Calculated properties

According to DFT (r2SCAN), BN (space group P6_3mc, No. 186) (wurtzite, uniaxial tension along [0001], all other stress components relaxed) has a length of the most stretched B–N bond at 10% tensile strain of 1.823 Å and a length of the most stretched B–N bond at 12.5% tensile strain of 2.028 Å.